According to GGA-PBEsol, LaPdIn2 (Fm-3m) has an aggregate shear-wave velocity VS of 0.945 km/s and a ΘD (elastic) of 113.4 K.

According to SevenNet-0 (machine-learned potential), Mo2CGe (R3m) has a bulk modulus B of 182 GPa.

At the GGA-PBEsol level, YScIn2N4 (P4mm) shows a min. optical phonon freq. at Γ (imag. as negative) of 84.99 cm-1.

At the GGA-PBEsol level, antiperovskite ZnCo3N shows a calculated E_gap of 0.00 eV.

At the GGA-PBEsol level, NbNiGe (P4/nmm) shows an in-plane ρλ product of 17.00 10⁻¹⁶ Ω m², a ρλ product along [001] of 7.363 10⁻¹⁶ Ω m², an isotropic Poisson ratio (VRH) of 0.320, a vL (polycrystal) of 5.983 km/s, an aggregate shear-wave velocity VS of 3.081 km/s and a ΘD (elastic) of 425.8 K.

At the HSE06 hybrid DFT level, ordered Mg0.75Cd0.25Se (R-3m) shows a calculated E_gap of 1.91 eV.

At the DD-PBE0 level, Na2CdHfSe2Te2 (Fmm2) shows a calculated E_gap of 2.08 eV.

According to DFT-LDA, MgCrO2 (P4/mmm) (remark: not the ground state) has a N(E) within ~0.2 eV of EF of 0.319 states/eV per atom, a mean magnitude of the group velocity on the Fermi surface of 4.414 10⁵ m/s, an electron spin polarization in an energy window around EF of 40.75 % and a maximum site-projected spin moment of 3.163 μ_B.

According to GGA-PBEsol, Pd4S (P-421c) (uniaxial [100] strain of +3.6%) has a N(E) within ~0.2 eV of EF of 0.537 states/eV per atom, an energy relative to the unstrained structure of 8.918 meV per atom and a uniaxial stress (tension positive) of 5.387 GPa.

At the rev-vdW-DF2 level, CdZn5STe5 (Cm) shows a formation energy from the elements of -0.55 eV/atom.

According to HSE06 hybrid DFT, TiCu (Cmmm) has a N(E) within ~0.4 eV of EF of 0.728 states/eV per atom.

According to SevenNet-0 (machine-learned potential), Ag5Pt (Cmmm) (at the lattice parameters of Rh5Pt) (remark: without LO-TO splitting) has an ω_max(Γ) of 260 cm-1.

At the r2SCAN meta-GGA level, BaCu2TiS3Se (P1) shows a mass density of 4.306 g/cm^3, a mean distance to the closest neighbouring atom of 2.418 Å, an a-axis length of 6.175 Å, a length of lattice vector b of 6.262 Å, a lattice constant c of 6.301 Å and an average nearest-neighbor distance at the 4-coordinate Ti site of 2.314 Å.

According to r2SCAN meta-GGA, TiMoSi2 (Pmn21) has a formation energy from the elements of -0.53 eV/atom.

According to OFR2, ordered BeSe0.5Te0.5 (I-42d) (biaxially strained by +2.25% in the (100) plane) has an energy relative to the unstrained structure of 7.014 meV per atom and an avg. in-plane stress (+ = tension) of 2.501 GPa.

According to r2SCAN+D3(BJ), ordered AlTe0.75Se0.25At (P1) has a min. optical phonon freq. at Γ (imag. as negative) of 22.94 cm-1.